First-principles data

MgCdZn4O6 (Pmm2) / hybrid DFT (HSE06) / calculated bandgap energy: 2.2 eV
In4S3Te (Pm, monoclinic) / hybrid DFT (HSE06) / calculated bandgap energy: 1.1 eV